First-principles data

Tl2HfSe3 (P2_1/m) (start: r²SCAN, carriers: holes) was studied in G0W0@r2SCAN, where its single-shot GW effective mass of holes in the lightest direction equals 0.14 m_0, its hole mass m_h at the G_0W_0 level (max. over directions) equals 0.85 m_0, its assured hole DOS mass m_dh from single-shot GW equals 0.44 m_0, its p-type Fermi surface complexity factor N_v*K* from G0W0 equals 1.6 and its assured hole complexity factor (G0W0) equals 1.6.